Compound; Case; Functional; Remark; F binding energy, EF at the valence band top of Al0.25Ga0.75N, reference interstitial F 5.1 Å into Al0.25Ga0.75N, positive when bound [eV]
•N≡Al3 dangling bond with an added F, near the interface of Al2O3 on Al0.25Ga0.75N(0001); d = 1.3 Å into Al0.25Ga0.75N, interface 2: N-polar Al0.25Ga0.75N(000-1)/Al2O3; r2SCAN; "one site in one model; the site was built around H, so may be tight; a lower structure may be missing; not checked against measurements"; 2.60